Simulation summary

Calculations on the Mo₃Si/AlGaN₂(101̄0) metal-semiconductor junction with r2SCAN yield an interface energy per unit area of 2.17 J/m^2. Calculations on the NbN/4H-SiC(0001̄) metal-semiconductor junction with r2SCAN yield an interface energy per unit area of 0.25 J/m^2. With r2SCAN, we obtain for the Mn₅Si₃/Si(111) metal-semiconductor junction an interface energy per unit area of 0.93 J/m^2. Calculations on the TaN/CdSe(101̄0) metal-semiconductor junction with r2SCAN yield an interface energy per unit area of 0.05 J/m^2. With r2SCAN, we obtain for Rh on InGaAs2(001) an interface energy per unit area of 0.09 J/m^2. With r2SCAN, we obtain for the ErGa₃/β-Ga₂O₃(100) metal-semiconductor junction an interface energy per unit area of -1.53 J/m^2. Calculations on the Hf₃Rh₅/In₂AsP(001) metal-semiconductor junction with r2SCAN yield an interface energy per unit area of 0.61 J/m^2. Calculations on the TaN/InP(110) metal-semiconductor junction with r2SCAN yield an interface energy per unit area of 0.77 J/m^2. Calculations on the La₅Si₃/Ga₂AsSb(001) metal-semiconductor junction with r2SCAN yield an interface energy per unit area of -1.56 J/m^2. With r2SCAN, we obtain for the Ga/diamond(110) metal-semiconductor junction an interface energy per unit area of 3.51 J/m^2. With r2SCAN, we obtain for the Co₂Si/Si(100) metal-semiconductor junction, with In segregated at the interface an interface energy per unit area of 0.76 J/m^2. With r2SCAN, we obtain for the PdH/Si(110) metal-semiconductor junction an interface energy per unit area of -1.57 J/m^2. Calculations on MoN on InP(110) with r2SCAN yield an interface energy per unit area of -0.01 J/m^2. Calculations on the TiCo₂Ga/β-Ga₂O₃(100) metal-semiconductor junction with r2SCAN yield an interface energy per unit area of -0.43 J/m^2. Calculations on CuSe2 on β-Ga2O3(001) with r2SCAN yield an interface energy per unit area of 1.37 J/m^2. With r2SCAN, we obtain for the NbN/Ge(111) metal-semiconductor junction an interface energy per unit area of 1.30 J/m^2. Calculations on the MnSi/AlGaN₂(0001) metal-semiconductor junction with r2SCAN yield an interface energy per unit area of 1.87 J/m^2. Calculations on Ho on GaN(000-1) with r2SCAN yield an interface energy per unit area of -2.36 J/m^2. Calculations on TaN on Si(110) with r2SCAN yield an interface energy per unit area of 0.55 J/m^2. With r2SCAN, we obtain for the Sn/InAlP₂(001) metal-semiconductor junction an interface energy per unit area of 0.44 J/m^2. Calculations on the V₂C/InGaP₂(001) metal-semiconductor junction with r2SCAN yield an interface energy per unit area of 1.23 J/m^2. With r2SCAN, we obtain for the Mg₅Ga₂/BeTe(110) metal-semiconductor junction an interface energy per unit area of -0.11 J/m^2. Calculations on the In/β-Ga₂O₃(100) metal-semiconductor junction with r2SCAN yield an interface energy per unit area of 0.90 J/m^2. Calculations on Rh on InAlP2(001) with r2SCAN yield an interface energy per unit area of -1.00 J/m^2.